DFT results

compound; space group; system; method; remark; result
lattice diffusion of Cl in Cu; -; -; r2SCAN; this method missed its lab check; diffusion activation energy Q, including any defect formation 1.44 eV
clean (110) surface of tungsten; -; "reaction EtI → C2H4* + I* + H* (in which further bonds part too; EtI = iodoethane), 1.13 nm² supercell"; rev-vdW-DF2//r2SCAN+rVV10; "not checked against measurements; other bonds change too"; reaction energy before product desorption, relative to the separated reactants -3.98 eV
the reaction CHC* → C2* + H* on Ru(0001) precovered with 7.9 CO per nm²; -; 1.02 nm² cell; optB88-vdW//rev-vdW-DF2; not checked against measurements; reaction energy at infinite separation of the adsorbed species 0.80 eV
amorphous indium gallium zinc oxide with an atomic ratio of In:Ga:Zn = 3:1:2; -; "metal with the most spin at interstitial H (charge 0; with a neutral H atom or a hole on O)"; LAK on r2SCAN geometries; "a learned potential made the glass; the isotropic part lacks core polarization; such forms are almost never the stable ones; most sites ionize in HSE06"; "isotropic ⁶⁷Zn hyperfine coupling (mean over 8 sites where that is Zn) -36.0 MHz; isotropic ⁶⁷Zn hyperfine coupling (lowest of 8 sites where that is Zn) -63.0 MHz; isotropic ⁶⁷Zn hyperfine coupling (highest of 8 sites where that is Zn) -4.0 MHz; scatter (1σ) of the isotropic ⁶⁷Zn hyperfine coupling (over 8 sites where that is Zn) 20 MHz"
the gas-phase dissociation TiCpCl3⁺ → TiCl3⁺ + Cp; -; -; ωB97M-V//ωB97X-D3(BJ); not checked against measurements; dissociation energy D_0 2.80 eV
MoOCl4 adsorbed on Mo(110) with an Cl precoverage of 8.0 nm⁻²; -; surface cell area 1.12 nm²; r2SCAN+rVV10//rev-vdW-DF2; "the same calculation in rev-vdW-DF2 missed its lab check on clean surfaces; the layer rearranges into a higher form than its reference, and a lower one may exist; an adsorbed state may be short-lived; it may split as it lands; it binds differently on the clean surface"; change in adsorbate binding energy from the clean surface (positive = weakened, negative = strengthened) 4.76 eV
gaseous [VF4]2; -; -; PBE0-D3(BJ); a ground state's spin is unsure; open-shell broken-symmetry singlet energy relative to the triplet 0.2 kJ mol⁻¹
F at the Σ9 symmetric tilt GB in fcc Rh with boundary plane (221) and tilt axis [1-10]; -; on Rh sites, solute coverage 4.62 atoms/nm²; r2SCAN; the solute changed the boundary's structure; "d_min(F-Rh) 2.14 Å; minimum F-F distance 2.69 Å; Q_Bader of solute F -0.67 e; solute-induced expansion normal to the boundary (relative to the clean boundary) -0.13 Å"
amorphous HfF4 model; -; reaction Hf(CH3)3* + F* → Hf vacancy + HfF(CH3)3(g) at a top Hf atom (originally bonded to 6 F), 1.39 nm² surface cell; RPBE//r2SCAN+rVV10; "not checked against measurements; one site of one small amorphous model"; desorption energy of the volatile etch product 0.01 eV
nickel silicide NiSi; Pnma, #62; C randomly substituted for Si, Si-site fraction 6%, overall site fraction 3.1/100, no phonons, direction-averaged; r2SCAN + Kubo-Greenwood on PBEsol geometries; not checked against measurements; "residual resistivity ρ0 25.5 μΩ-cm; specific residual resistivity of the defects ρ0/c 8.2 μΩ cm per % of sites"
amorphous indium gallium zinc oxide with an atomic ratio of In:Ga:Zn = 4:1:1; -; "O atom (bonded to 4 In; 3.74 Å from the defect) at interstitial H (charge -1; as H on metal; nearest metals In at 1.9 Å, In at 2.0 Å, Ga at 2.8 Å, In at 3.0 Å and In at 3.1 Å)"; HSE06 on r2SCAN geometries; "such values missed their lab check; a learned potential made the glass; usually not the lowest form at this charge"; ¹⁷O quadrupole coupling constant (C_Q) -2.96 MHz
gas-phase ligand exchange RhCp(CO)2 + AlH3 → RhH(CO)2 + AlH2Cp; -; -; PW6B95-D3(BJ)//ωB97X-D3(BJ); not checked against measurements; heat of reaction ΔH at 298 K 82.1 kJ mol⁻¹